First-principles data

Compound	Case	Method	Remark	Result
amorphous In-Ga-Zn oxide (In:Ga:Zn = 1:4:1)	O atom (neighbours Ga at 1.85 Å (which has 4 O), Ga at 1.90 Å (5 O), In at 2.12 Å (6 O); 3.77 Å from the defect) at an O vacancy (charge +2; the missing O was bonded to 2 Ga and 1 Zn; nearest metals Zn at 2.0 Å, Ga at 2.4 Å, Ga at 3.0 Å, Zn at 3.5 Å and In at 3.6 Å), 1 eV broadening, energy scale calibrated to ZnO's measured peak	r2SCAN with half a core hole	such values missed their lab check; a learned potential made the glass	leading-edge position of the O K-edge XAS at σ_abs = 0.25 Mb 532.16 eV; O K-edge absorption centroid position in the 528–548 eV window 539.52 eV; location of the 1st of 3 maxima in the O K-edge absorption cross-section 534.1 eV; hν at the 2nd of 3 O K-edge absorption maxima 537.7 eV; position of the 3rd of 3 oxygen K-edge X-ray absorption peaks 540.4 eV
a-InGaZnO4 (cooling rate 3 K/ps)	O atom (neighbours Ga at 1.77 Å (which has 4 O), Zn at 1.94 Å (4 O), In at 2.15 Å (5 O); 1.8 Å from the defect) at an O vacancy (charge +2; the missing O was bonded to 1 In, 1 Ga and 1 Zn; nearest metals Ga at 2.2 Å, In at 2.3 Å, Zn at 2.3 Å, Zn at 2.7 Å and Zn at 3.2 Å), broadened by 1 eV, energy scale aligned to the experimental peak of ZnO	LAK with a full core hole on r2SCAN geometries	such values missed their lab check; a learned potential made the glass	leading-edge position of the O K-edge XAS at σ_abs = 0.25 Mb 531.87 eV; O K-edge absorption centroid position in the 528–548 eV window 538.68 eV; location of the 1st of 4 maxima in the O K-edge absorption cross-section 533.4 eV; hν at the 2nd of 4 O K-edge absorption maxima 537.6 eV; position of the 3rd of 4 oxygen K-edge X-ray absorption peaks 541.3 eV; oxygen K-edge absorption peak energy (4th of 4 peaks) 545.9 eV